At the r2SCAN+rVV10 level, the etch step (*Si)SiCl3 + H2O(g) → *SiH + SiCl3(OH)(g) (H2O breaking the last Si-Si back bond) on Si(111), with one H on each top Si atom (1.15 nm² cell) (remark: not checked against measurements) shows an energy of adsorption before reaction (negative = favourable) of -0.21 eV, a ΔE_rxn with reactants and products at infinite separation of -0.67 eV, a ΔE (separated reactants → adsorbed products) of -0.96 eV and an energy required to desorb the volatile reaction product of 0.29 eV.